Computed values

Calculations on a neutral O vacancy (3-fold site) in BiFeAl2O6 in R3 (40-atom cell) with optB88-vdW (remark: not the ground state; doubtful: a label or description may not fit the structure that was computed) yield a calculated width of the largest electronic gap close to E_F of 0.773 eV and a calculated ε(lowest unoccupied) − ε(highest occupied) of 0.000 eV.
Calculations on ordered Mg0.5Zn0.5TiO3 in R3 with PET-MAD-S 1.6+D3(BJ) (machine-learned potential) yield a Hill shear modulus of 80.99 GPa, an E_VRH of 211.1 GPa, a ZnTiO3–MgTiO3 mixing energy (R-3 endmembers as reference) of -1.957 meV/atom, a ν (Hill average) of 0.303, a longitudinal acoustic velocity (polycrystalline average) of 7.887 km s⁻¹ and a v_t (polycrystal) of 4.193 km s⁻¹.